r²SCAN predicts that Mg5In2 (space group Cmcm) has a mean atomic volume of 22.7 Å3/atom.

r²SCAN gives Sn2ScBa3O9 (space group P-3m1, trigonal) a mean atomic volume of 14.3 Å3/atom.

r²SCAN gives Cd2Si(P2O7)2 (space group C2/c) a mean atomic volume of 13.0 Å3/atom.

r2SCAN+rVV10 predicts that SrCsAsS4 (space group P2_1/m, monoclinic) has a mean atomic volume of 29.2 Å3/atom.

r²SCAN gives Zn5CuTi6 (space group Cmmm, orthorhombic) a mean atomic volume of 15.2 Å3/atom.

r²SCAN predicts that AlHo (space group Pbcm, orthorhombic) has a mean atomic volume of 22.9 Å3/atom.

r²SCAN gives VBi2AgO6 (space group R3, rhombohedral) a mean atomic volume of 14.0 Å3/atom.

r2SCAN+rVV10 predicts that ordered Ba1.5Sr0.5Pd (space group C2/m, monoclinic) has a mean atomic volume of 43.0 Å3/atom.

r2SCAN+rVV10 gives Mg2GeBi (space group R3m, rhombohedral) a mean atomic volume of 24.3 Å3/atom.

r²SCAN predicts that Ag5Y6 (space group Immm, orthorhombic) has a mean atomic volume of 25.4 Å3/atom.

r²SCAN predicts that Al4Zn (space group I4/m, tetragonal) has a mean atomic volume of 15.8 Å3/atom.

r2SCAN+rVV10 predicts that K2LiEuI6 (space group Fm-3m) has a mean atomic volume of 41.8 Å3/atom.

r2SCAN+U gives FeNiCuF6 (space group P4_2nm, tetragonal) a mean atomic volume of 11.5 Å3/atom.

r2SCAN+U gives NpSrBr6 (space group R-3, rhombohedral) a mean atomic volume of 36.6 Å3/atom.

r²SCAN gives FeLa4Ge (space group P-1, triclinic) a mean atomic volume of 29.8 Å3/atom.

r2SCAN+U predicts that PuYbSi2O7 (space group C2, monoclinic) has a mean atomic volume of 13.3 Å3/atom.

r2SCAN+rVV10 predicts that MgGa2Te4 (space group I422) has a mean atomic volume of 29.4 Å3/atom.

r2SCAN+rVV10 predicts that C10H11NO8Zn (space group P2_1, monoclinic) has a mean atomic volume of 8.6 Å3/atom.

r²SCAN gives CaAgAu2Ga2 (space group P-3m1) a mean atomic volume of 19.6 Å3/atom.

r2SCAN+rVV10 predicts that UBa2Tl3S6 (space group C2/m, monoclinic) has a mean atomic volume of 29.8 Å3/atom.

r²SCAN gives ordered CuTe0.25Se0.75 (space group Pmn2_1, orthorhombic) a mean atomic volume of 21.2 Å3/atom.

r2SCAN+rVV10 predicts that MnTeBr (space group Pmmn, orthorhombic) has a mean atomic volume of 26.7 Å3/atom.

r2SCAN+U+rVV10 gives MoCuTeO6 (space group P2_12_12, orthorhombic) a mean atomic volume of 12.8 Å3/atom.

r²SCAN gives Mn3Co5 (space group Cmmm) a mean atomic volume of 11.6 Å3/atom.